Computed values

Crystal, Case, Functional, Remark, Result
Nb on Hf's site in a stack of monoclinic HfO2(010) between Mo(110) electrodes, "2.4 Å from the electrode's outer plane at interface 1, at a site bonded to 1 Mo + 5 O, 9.4×10¹³ per cm²", HSE, one site in one model; includes another atom's leaving its site; a hybrid's energy for a metal is a doubtful reference; not checked against measurements, formation energy at the electrode's Fermi level (against bcc Nb and hcp Hf) 2.20 eV
interstitial F in a stack of monoclinic HfO2(010) between TiN(001) electrodes with 7.5 extra O per nm², "2.4 Å inside the electrode from interface 1, 9.4×10¹³ per cm²", LAK, one site in one model; the defect moves or rebonds away from this site; includes a wider rearrangement of the stack; not checked against measurements, "formation energy at the Fermi energy of the electrode, using the F2 molecule as the chemical potential reference -1.12 eV"
Ta site occupied by Al in a stack of amorphous Ta2O5 between two TiN(001) contacts with an extra 5.2 O per nm², "2.8 Å from the electrode's outer plane at interface 1, at a site bonded to 1 N + 6 O, 8.6×10¹³ per cm²", HSE, one site in one model; includes a wider rearrangement of the stack; a hybrid's energy for a metal is a doubtful reference; not checked against measurements, formation energy at the electrode's Fermi level (against fcc Al and bcc Ta) 0.76 eV
Al on N's site in a stack of amorphous ZrO2 between TiN(001) electrodes with 5.2 more O per nm², "1.8 Å from the electrode's outer plane at interface 1, at a site bonded to 5 Ti, 8.6×10¹³ per cm²", LAK, one site in one model; the defect moves or rebonds away from this site; includes another atom's leaving its site; includes a wider rearrangement of the stack; not checked against measurements, formation energy at the electrode's Fermi level (against fcc Al and N2 molecules) -0.11 eV
F_O substitution in amorphous HfO2 and amorphous SiO2 stacked between TiN(001) electrodes with 1.7 more O atoms per nm², "9.0 Å from the electrode's outer plane at interface 2 (with the amorphous SiO2) and 1.8 Å from the boundary between the oxides, in the amorphous SiO2, at a site bonded to 2 Si, 8.6×10¹³ per cm²", HSE, one site in one model; includes a wider rearrangement of the stack; a lone defect's would differ; not checked against measurements, "formation energy at the Fermi energy of the electrode, using F2 and O2 molecules as chemical potential references 1.40 eV"